DFT results

| Compound | Symmetry | Method | Mean nearest-neighbour (NN) distance of rhodium for a coordination number of 12 [Å] |
|---|---|---|---|
| Co2RhIr | Pmm2 | PBE | 2.622 |
| NiRh3Cu2Al2 | Fmm2 | PBEsol | 2.627 |